Simulation summary

Within r²SCAN, Mg2PbSiP4 (I-4) (on the lattice of Mg2PbSiAs4) is found to have a lowest optical phonon frequency at Γ (imaginary shown as negative) of 97.30 cm^-1.
Within HSE06, ScNb2Mn3 (P4/mmm) (remark: doubtful: the run may have ended in a false, metastable or unconverged electronic or spin state) is found to have a lowest optical phonon frequency at Γ (imaginary shown as negative) of 105.0 cm^-1.